Calculated properties

formula & symmetry & theory & result & lab value \\
\hline
Na2CeCl6 & R-3 & r²SCAN+rVV10 & electron DOS effective mass 45 mₑ; Nc at 300 K 7.5e+21 cm⁻³; energy separation between the two lowest conduction bands 0.17 eV; hole mass 5.7 mₑ; hole DOS effective mass 14 mₑ; hole effective density of states (Nv) at 300 K 1.3e+21 cm⁻³ & - \\
RbHg2TcBr8 & P-1 & r²SCAN+rVV10 & electron DOS effective mass 6.5 mₑ; Nc at 300 K 4.2e+20 cm⁻³; CB1–CB2 separation within the CBM spin channel 0.24 eV; hole mass 2.4 mₑ; hole DOS effective mass 4.8 mₑ; hole effective density of states (Nv) at 300 K 2.6e+20 cm⁻³ & - \\
RbSbOSe & Cc & r²SCAN+rVV10 & electron DOS effective mass 1.5 mₑ; Nc at 300 K 4.7e+19 cm⁻³; energy separation between the two lowest conduction bands 0.33 eV; hole mass 1.4 mₑ; hole DOS effective mass 3.4 mₑ; hole effective density of states (Nv) at 300 K 1.6e+20 cm⁻³ & - \\
Na2ScInBr6 & R3 & r²SCAN+rVV10 & electron DOS effective mass 7.5 mₑ; Nc at 300 K 5.1e+20 cm⁻³; energy separation between the two lowest conduction bands 0.02 eV; hole mass 3.1 mₑ; hole DOS effective mass 3.8 mₑ; hole effective density of states (Nv) at 300 K 1.9e+20 cm⁻³ & - \\
copper(I) sulfide & Pnma & r2SCAN meta-GGA & electron DOS effective mass 0.30 mₑ; Nc at 300 K 4.1e+18 cm⁻³; energy separation between the two lowest conduction bands 1.14 eV; hole mass 1.1 mₑ; hole DOS effective mass 2.1 mₑ; hole effective density of states (Nv) at 300 K 7.5e+19 cm⁻³ & Cu2S (α, orthorhombic): hole mass 1.8 m_e \\
KYMnSe3 & Cmcm & r²SCAN+rVV10 & electron DOS effective mass 4.9 mₑ; Nc at 300 K 2.7e+20 cm⁻³; CB1–CB2 separation within the CBM spin channel 0.01 eV; hole mass 2.2 mₑ; hole DOS effective mass 4.6 mₑ; hole effective density of states (Nv) at 300 K 2.5e+20 cm⁻³ & - \\
Tl2UPuO6 & Fm-3m & r2SCAN meta-GGA & electron DOS effective mass 22 mₑ; Nc at 300 K 2.6e+21 cm⁻³; CB1–CB2 separation within the CBM spin channel 0.02 eV; energy distance to the bottom of the conduction band of opposite spin 0.00 eV; hole mass 3.3 mₑ; hole DOS effective mass 4.0 mₑ & - \\
ordered Hf0.75Ti0.25O2 & P-1 & r2SCAN meta-GGA & electron DOS effective mass 15 mₑ; Nc at 300 K 1.5e+21 cm⁻³; energy separation between the two lowest conduction bands 0.00 eV; hole mass 2.8 mₑ; hole DOS effective mass 4.6 mₑ; hole effective density of states (Nv) at 300 K 2.5e+20 cm⁻³ & - \\
apatite-type Sr10(PO4)6S & - & r2SCAN meta-GGA & electron DOS effective mass 0.90 mₑ; Nc at 300 K 2.1e+19 cm⁻³; energy separation between the two lowest conduction bands 1.49 eV; hole mass 18 mₑ; hole DOS effective mass 15 mₑ; hole effective density of states (Nv) at 300 K 1.4e+21 cm⁻³ & - \\
Na2CrZr2Se6 & C2/m & r2SCAN meta-GGA & electron DOS effective mass 1.9 mₑ; Nc at 300 K 6.4e+19 cm⁻³; CB1–CB2 separation within the CBM spin channel 0.03 eV; hole mass 2.9 mₑ; hole DOS effective mass 3.5 mₑ; hole effective density of states (Nv) at 300 K 1.7e+20 cm⁻³ & - \\
TbYO2(OH)2 & Pm & r2SCAN meta-GGA & electron DOS effective mass 0.49 mₑ; Nc at 300 K 8.6e+18 cm⁻³; energy separation between the two lowest conduction bands 0.44 eV; hole mass 1.7 mₑ; hole DOS effective mass 2.3 mₑ; hole effective density of states (Nv) at 300 K 9e+19 cm⁻³ & - \\
WMoTe3Se & P-6m2 & r²SCAN+rVV10 & electron DOS effective mass 1.2 mₑ; Nc at 300 K 3.3e+19 cm⁻³; energy separation between the two lowest conduction bands 0.93 eV; hole mass 0.79 mₑ; hole DOS effective mass 1.3 mₑ; hole effective density of states (Nv) at 300 K 3.5e+19 cm⁻³ & - \\
potassium jarosite (KFe3(SO4)2(OH)6) & - & r²SCAN+U & electron DOS effective mass 8.3 mₑ; Nc at 300 K 6e+20 cm⁻³; CB1–CB2 separation within the CBM spin channel 0.00 eV; energy distance to the bottom of the conduction band of opposite spin 0.20 eV; hole mass 1.7 mₑ; hole DOS effective mass 1.7 mₑ & - \\
CuCoPtS4 & Imma & r2SCAN meta-GGA & electron DOS effective mass 1.4 mₑ; Nc at 300 K 4.3e+19 cm⁻³; energy separation between the two lowest conduction bands 0.00 eV; hole mass 2.6 mₑ; hole DOS effective mass 3.4 mₑ; hole effective density of states (Nv) at 300 K 1.6e+20 cm⁻³ & - \\
double perovskite barium holmium niobate & - & r2SCAN meta-GGA & electron DOS effective mass 5.0 mₑ; Nc at 300 K 2.8e+20 cm⁻³; energy separation between the two lowest conduction bands 0.00 eV; hole mass 2.2 mₑ; hole DOS effective mass 7.2 mₑ; hole effective density of states (Nv) at 300 K 4.9e+20 cm⁻³ & - \\
C16H16N6O8 & C2 & r²SCAN+rVV10 & electron DOS effective mass 2.4 mₑ; Nc at 300 K 9.3e+19 cm⁻³; energy separation between the two lowest conduction bands 0.27 eV; hole mass 2.9 mₑ; hole DOS effective mass 3.7 mₑ; hole effective density of states (Nv) at 300 K 1.8e+20 cm⁻³ & - \\
CSO3ClF3 & P21/c & r²SCAN+rVV10 & electron DOS effective mass 7.3 mₑ; Nc at 300 K 4.9e+20 cm⁻³; energy separation between the two lowest conduction bands 0.00 eV; hole mass 4.8 mₑ; hole DOS effective mass 10 mₑ; hole effective density of states (Nv) at 300 K 8.3e+20 cm⁻³ & - \\
Ba8Sb4H2O & I4/mmm & r²SCAN+rVV10 & electron DOS effective mass 0.34 mₑ; Nc at 300 K 4.9e+18 cm⁻³; energy separation between the two lowest conduction bands 0.12 eV; hole mass 0.46 mₑ; hole DOS effective mass 1.1 mₑ; hole effective density of states (Nv) at 300 K 2.8e+19 cm⁻³ & - \\
K3SnSe3 & P21/c & r²SCAN+rVV10 & electron DOS effective mass 1.9 mₑ; Nc at 300 K 6.3e+19 cm⁻³; energy separation between the two lowest conduction bands 0.13 eV; hole mass 1.1 mₑ; hole DOS effective mass 1.7 mₑ; hole effective density of states (Nv) at 300 K 5.5e+19 cm⁻³ & - \\
Bi2OS2 & Cmc21 & r2SCAN meta-GGA & electron DOS effective mass 0.88 mₑ; Nc at 300 K 2.1e+19 cm⁻³; energy separation between the two lowest conduction bands 0.16 eV; hole mass 0.68 mₑ; hole DOS effective mass 1.1 mₑ; hole effective density of states (Nv) at 300 K 2.7e+19 cm⁻³ & - \\
RbUO2(AsO4) & C2/c & r2SCAN meta-GGA & electron DOS effective mass 47 mₑ; Nc at 300 K 8.1e+21 cm⁻³; energy separation between the two lowest conduction bands 0.00 eV; hole mass 3.7 mₑ; hole DOS effective mass 3.4 mₑ; hole effective density of states (Nv) at 300 K 1.6e+20 cm⁻³ & - \\
Li3ScP2 & P-3m1 & r2SCAN meta-GGA & electron DOS effective mass 1.2 mₑ; Nc at 300 K 3.2e+19 cm⁻³; energy separation between the two lowest conduction bands 1.76 eV; hole mass 0.32 mₑ; hole DOS effective mass 0.48 mₑ; hole effective density of states (Nv) at 300 K 8.3e+18 cm⁻³ & - \\
Cs2VO(P2O7) & Pnma & r²SCAN+U & electron DOS effective mass 8.9 mₑ; Nc at 300 K 6.7e+20 cm⁻³; CB1–CB2 separation within the CBM spin channel 0.00 eV; energy distance to the bottom of the conduction band of opposite spin 0.71 eV; hole mass 12 mₑ; hole DOS effective mass 6.8 mₑ & - \\
FeSc2SnO6 & P1 & r²SCAN+U & electron DOS effective mass 0.53 mₑ; Nc at 300 K 9.8e+18 cm⁻³; CB1–CB2 separation within the CBM spin channel 0.87 eV; hole mass 49 mₑ; hole DOS effective mass 24 mₑ; hole effective density of states (Nv) at 300 K 3e+21 cm⁻³ & - \\
K3Al2Sb3 & Cmcm & r²SCAN+rVV10 & electron DOS effective mass 0.72 mₑ; Nc at 300 K 1.5e+19 cm⁻³; energy separation between the two lowest conduction bands 0.93 eV; hole mass 0.64 mₑ; hole DOS effective mass 0.83 mₑ; hole effective density of states (Nv) at 300 K 1.9e+19 cm⁻³ & - \\
AcHBrCl & R3m & r²SCAN+rVV10 & electron DOS effective mass 0.83 mₑ; Nc at 300 K 1.9e+19 cm⁻³; energy separation between the two lowest conduction bands 0.46 eV; hole mass 3.0 mₑ; hole DOS effective mass 9.9 mₑ; hole effective density of states (Nv) at 300 K 7.8e+20 cm⁻³ & - \\
cesium hexachlorotungstate(V) & C2/c & r²SCAN+U+rVV10 & electron DOS effective mass 7.0 mₑ; Nc at 300 K 4.6e+20 cm⁻³; CB1–CB2 separation within the CBM spin channel 0.01 eV; hole mass 8.7 mₑ; hole DOS effective mass 8.8 mₑ; hole effective density of states (Nv) at 300 K 6.5e+20 cm⁻³ & - \\
C2H6CsNO4S2 & P21/c & r²SCAN+rVV10 & electron DOS effective mass 0.56 mₑ; Nc at 300 K 1e+19 cm⁻³; energy separation between the two lowest conduction bands 0.57 eV; hole mass 7.1 mₑ; hole DOS effective mass 8.9 mₑ; hole effective density of states (Nv) at 300 K 6.7e+20 cm⁻³ & - \\
Rb2P3 & Fddd & r²SCAN+rVV10 & electron DOS effective mass 1.7 mₑ; Nc at 300 K 5.4e+19 cm⁻³; energy separation between the two lowest conduction bands 0.02 eV; hole mass 3.8 mₑ; hole DOS effective mass 5.1 mₑ; hole effective density of states (Nv) at 300 K 2.9e+20 cm⁻³ & - \\
Li2MnNpCl8 & P2/m & r²SCAN+U+rVV10 & electron DOS effective mass 11 mₑ; Nc at 300 K 9e+20 cm⁻³; CB1–CB2 separation within the CBM spin channel 0.03 eV; hole mass 6.6 mₑ; hole DOS effective mass 7.6 mₑ; hole effective density of states (Nv) at 300 K 5.3e+20 cm⁻³ & - \\
RbAg3ZrS4 & P-43m & r²SCAN+rVV10 & electron DOS effective mass 0.35 mₑ; Nc at 300 K 5.1e+18 cm⁻³; energy separation between the two lowest conduction bands 1.28 eV; hole mass 0.94 mₑ; hole DOS effective mass 2.3 mₑ; hole effective density of states (Nv) at 300 K 8.8e+19 cm⁻³ & - \\
Rb2CuTaSe4 & Fddd & r²SCAN+rVV10 & electron DOS effective mass 4.1 mₑ; Nc at 300 K 2.1e+20 cm⁻³; energy separation between the two lowest conduction bands 0.00 eV; hole mass 2.2 mₑ; hole DOS effective mass 6.1 mₑ; hole effective density of states (Nv) at 300 K 3.8e+20 cm⁻³ & - \\